{"compound": "NaPd2H2", "space_group": "P6/mmm", "method": "r2SCAN", "crystal density [g/cm^3]": 6.26, "formation energy ΔEcp relative to the most competing phases [meV atom⁻¹]": 141, "cohesive energy [eV atom⁻¹]": 2.89, "density of states at the Fermi level [per eV per atom]": 0.26}
{"compound": "TiVNi2Ga2", "space_group": "P63/mmc", "method": "r2SCAN", "crystal density [g/cm^3]": 7.39, "formation energy ΔEcp relative to the most competing phases [meV atom⁻¹]": 48, "cohesive energy [eV atom⁻¹]": 4.48, "density of states at the Fermi level [per eV per atom]": 0.71}
{"compound": "Rb4Au3I7", "space_group": "C2/m", "method": "PBE", "crystal density [g/cm^3]": 3.16, "formation energy ΔEcp relative to the most competing phases [meV atom⁻¹]": 37, "cohesive energy [eV atom⁻¹]": 2.40}
{"compound": "trigonal potassium hexafluorogermanate", "method": "PBE", "crystal density [g/cm^3]": 3.18, "formation energy ΔEcp relative to the most competing phases [meV atom⁻¹]": -81, "cohesive energy [eV atom⁻¹]": 4.12, "experiment": "density 3.32 g/cm³"}
{"compound": "CoFeO3", "space_group": "R3c", "method": "r2SCAN+U", "crystal density [g/cm^3]": 5.78, "formation energy ΔEcp relative to the most competing phases [meV atom⁻¹]": 62}
{"compound": "Y2MnCoC2", "space_group": "P42/mnm", "method": "r2SCAN", "crystal density [g/cm^3]": 5.49, "cohesive energy [eV atom⁻¹]": 5.61, "density of states at the Fermi level [per eV per atom]": 0.22}
{"compound": "Lu2CuPS2", "space_group": "C2/m", "method": "r2SCAN", "crystal density [g/cm^3]": 6.92, "formation energy ΔEcp relative to the most competing phases [meV atom⁻¹]": 38, "cohesive energy [eV atom⁻¹]": 5.32}
{"compound": "SBrCl3", "space_group": "I-43m", "method": "r2SCAN+D4", "crystal density [g/cm^3]": 2.54, "formation energy ΔEcp relative to the most competing phases [meV atom⁻¹]": 31}
{"compound": "AlB12C2", "space_group": "Cm", "method": "r2SCAN", "crystal density [g/cm^3]": 2.61, "formation energy ΔEcp relative to the most competing phases [meV atom⁻¹]": -11, "cohesive energy [eV atom⁻¹]": 6.32}
{"compound": "La2Os2Ir3B4", "space_group": "Fmmm", "method": "PBE", "crystal density [g/cm^3]": 13.15, "formation energy ΔEcp relative to the most competing phases [meV atom⁻¹]": 31, "cohesive energy [eV atom⁻¹]": 7.15, "density of states at the Fermi level [per eV per atom]": 0.61}
{"compound": "EuYTiO5", "space_group": "P21/m", "method": "r2SCAN", "crystal density [g/cm^3]": 5.61, "cohesive energy [eV atom⁻¹]": 6.66}
{"compound": "RbNiCl3", "space_group": "P63/mmc", "method": "r2SCAN+rVV10", "crystal density [g/cm^3]": 3.47, "formation energy ΔEcp relative to the most competing phases [meV atom⁻¹]": -34, "cohesive energy [eV atom⁻¹]": 3.58}
{"compound": "Rh2PS3", "space_group": "P21", "method": "PBE", "crystal density [g/cm^3]": 5.93, "cohesive energy [eV atom⁻¹]": 4.58, "density of states at the Fermi level [per eV per atom]": 0.49}
{"compound": "ScMn2 Laves phase", "system": "spin-paired calculation", "method": "r2SCAN", "crystal density [g/cm^3]": 6.29, "cohesive energy [eV atom⁻¹]": 3.30, "density of states at the Fermi level [per eV per atom]": 1.062}
{"compound": "KCu4S3", "space_group": "P4/mmm", "method": "PBE", "crystal density [g/cm^3]": 4.53, "formation energy ΔEcp relative to the most competing phases [meV atom⁻¹]": 34, "cohesive energy [eV atom⁻¹]": 3.43, "density of states at the Fermi level [per eV per atom]": 0.46, "experiment": "density 4.565 g/cm³ (tetragonal, X-ray density)"}
{"compound": "Tb6OsIr", "space_group": "P21/m", "method": "r2SCAN", "crystal density [g/cm^3]": 10.35, "formation energy ΔEcp relative to the most competing phases [meV atom⁻¹]": -1, "density of states at the Fermi level [per eV per atom]": 0.88}
{"compound": "FeF2·2H2O", "space_group": "Immm", "method": "r2SCAN+rVV10", "crystal density [g/cm^3]": 2.70, "formation energy ΔEcp relative to the most competing phases [meV atom⁻¹]": 54, "cohesive energy [eV atom⁻¹]": 3.87}
{"compound": "AlV2BO8", "space_group": "C2", "method": "r2SCAN", "crystal density [g/cm^3]": 2.38, "formation energy ΔEcp relative to the most competing phases [meV atom⁻¹]": 38, "cohesive energy [eV atom⁻¹]": 6.13}
{"compound": "A15 V3Ge", "space_group": "Pm-3n", "method": "r2SCAN", "crystal density [g/cm^3]": 7.05, "formation energy ΔEcp relative to the most competing phases [meV atom⁻¹]": -71, "cohesive energy [eV atom⁻¹]": 4.86, "density of states at the Fermi level [per eV per atom]": 1.31}
{"compound": "MgBe13", "space_group": "Fm-3c", "method": "r2SCAN+rVV10", "crystal density [g/cm^3]": 1.84, "formation energy ΔEcp relative to the most competing phases [meV atom⁻¹]": 2, "cohesive energy [eV atom⁻¹]": 3.74, "density of states at the Fermi level [per eV per atom]": 0.10, "experiment": "density 1.788 g/cm³ (X-ray density)"}
{"compound": "Y2In3Pb3", "space_group": "Pmmm", "method": "r2SCAN", "crystal density [g/cm^3]": 8.89, "formation energy ΔEcp relative to the most competing phases [meV atom⁻¹]": 18, "cohesive energy [eV atom⁻¹]": 3.42, "density of states at the Fermi level [per eV per atom]": 0.42}
{"compound": "K3MnTe4Br", "space_group": "I4/mcm", "method": "PBE", "crystal density [g/cm^3]": 3.40, "formation energy ΔEcp relative to the most competing phases [meV atom⁻¹]": 157, "cohesive energy [eV atom⁻¹]": 2.65}
{"compound": "CaGe3", "space_group": "I4/mmm", "method": "r2SCAN", "crystal density [g/cm^3]": 5.15, "formation energy ΔEcp relative to the most competing phases [meV atom⁻¹]": 164, "cohesive energy [eV atom⁻¹]": 3.69, "density of states at the Fermi level [per eV per atom]": 0.37}
{"compound": "V4CoGe3", "space_group": "P-31m", "method": "PBEsol", "crystal density [g/cm^3]": 7.53, "density of states at the Fermi level [per eV per atom]": 0.75}